First-principles data

* crystalline silicon (Fd-3m) with 7.7×10²⁰ cm⁻³ of zinc impurities occupying 1.56% of the lattice sites, neutral dopants in a periodic supercell, undoped r2SCAN lattice parameters, without SOC: TASK on r2SCAN geometries (remark: not checked against measurements) Fermi energy measured down from the top of the valence band in the dopant-free host with as many holes and a uniform neutralizing background 0.444 eV